- MoAg in R-3m: DFT (PBE) average DOS within approximately ±0.2 eV of the Fermi level 0.742 states/eV per atom, avg. Fermi velocity vF 6.072 10⁵ m/s
- Li2NbOsS6 in R-3: r2SCAN meta-GGA average DOS within approximately ±0.2 eV of the Fermi level 0.681 states/eV per atom
- B2 IrAl in Pm-3m: WC (remark: doubtful) average DOS within approximately ±0.2 eV of the Fermi level 0.239 states/eV per atom
- C1 Nb1 V1 in P4/nmm: DFT (PBEsol) average DOS within approximately ±0.2 eV of the Fermi level 0.444 states/eV per atom
- PbSiGe2 in P-4m2: DFT-LDA average DOS within approximately ±0.2 eV of the Fermi level 0.104 states/eV per atom
- Al1 Cu1 Mn1 Zn1 in P4mm, at 4 gigapascals: DFT-LDA average DOS within approximately ±0.2 eV of the Fermi level 0.446 states/eV per atom, avg. Fermi velocity vF 4.250 10⁵ m/s, electron spin polarization in an energy window around EF -25.82 %, maximum site-projected spin moment 2.233 μB
- fluorite-type CoSi2 in Fm-3m, -0.5% biaxial strain in the (111) plane: r2SCAN meta-GGA average DOS within approximately ±0.2 eV of the Fermi level 0.319 states/eV per atom, avg. Fermi velocity vF 7.932 10⁵ m/s, strain-induced change in total energy 0.737 meV/atom, average in-plane stress (tensile positive) -1.839 GPa
- VW3 in Cmmm, +1% biaxial strain in the (001) plane: DFT (PBE) average DOS within approximately ±0.2 eV of the Fermi level 0.497 states/eV per atom, strain-induced change in total energy 4.622 meV/atom, average in-plane stress (tensile positive) 4.504 GPa
- Al2 N1 P1 Sr4 in Amm2: DFT-LDA average DOS within approximately ±0.2 eV of the Fermi level 0.438 states/eV per atom
- As5 Sc1 V3 in P-62m, at 6 gigapascals: revPBE average DOS within approximately ±0.2 eV of the Fermi level 0.668 states/eV per atom, electron spin polarization in an energy window around EF 30.48 %, maximum site-projected spin moment 0.859 μB
- Al1 Ni1 in P-3m1: r2SCAN+rVV10 average DOS within approximately ±0.2 eV of the Fermi level 0.667 states/eV per atom, avg. Fermi velocity vF 3.908 10⁵ m/s
- rock-salt SnP: PBE+D3(BJ) average DOS within approximately ±0.2 eV of the Fermi level 0.318 states/eV per atom
- Co1 Cu3 Ti2 W2 in I4mm: DFT (PBE) average DOS within approximately ±0.2 eV of the Fermi level 0.860 states/eV per atom
- C3 Sn1 in Pmm2: PBE+D3(BJ) average DOS within approximately ±0.2 eV of the Fermi level 0.136 states/eV per atom
- NiAs-type TiS: DFT-LDA average DOS within approximately ±0.2 eV of the Fermi level 0.566 states/eV per atom
- blue gold (AuIn₂): DFT-LDA average DOS within approximately ±0.2 eV of the Fermi level 0.336 states/eV per atom, avg. Fermi velocity vF 11.61 10⁵ m/s
- Al4 Mo2 Ni1 Rh1 in R-3m, at 8 gigapascals: DFT-LDA average DOS within approximately ±0.2 eV of the Fermi level 1.024 states/eV per atom
- S2 W1, two-dimensional crystal, +6% uniaxial strain along the shortest lattice vector: rSCAN average DOS within approximately ±0.2 eV of the Fermi level 0.330 states/eV per atom
- Co1 Ni1 Si6 W1 in I4mm, at 6 gigapascals: revTPSS average DOS within approximately ±0.2 eV of the Fermi level 0.264 states/eV per atom
- Au1 Ga1 Te2 in P-3m1, at the lattice parameters of AuAlTe₂: DFT (PBEsol) average DOS within approximately ±0.2 eV of the Fermi level 0.419 states/eV per atom, avg. Fermi velocity vF 7.683 10⁵ m/s
- C1 N2 Nb2 Ti1 in Imm2, uniaxial strain ∥ [001]: +1.5%: DFT (PBEsol) average DOS within approximately ±0.2 eV of the Fermi level 0.347 states/eV per atom, strain-induced change in total energy 2.802 meV/atom, uniaxial stress (+ tensile, − compressive) 5.722 GPa
- C1 In1 in Fm-3m: PW91 average DOS within approximately ±0.2 eV of the Fermi level 0.522 states/eV per atom, avg. Fermi velocity vF 7.717 10⁵ m/s
- W3RuN4 in P3m1: DFT (PBEsol) average DOS within approximately ±0.2 eV of the Fermi level 0.637 states/eV per atom
- Ba1 Sb2 in Cmmm: SCAN average DOS within approximately ±0.2 eV of the Fermi level 0.504 states/eV per atom, avg. Fermi velocity vF 4.914 10⁵ m/s